r2SCAN run on CsCl-type ErMg finished: bulk elastic modulus = 46 GPa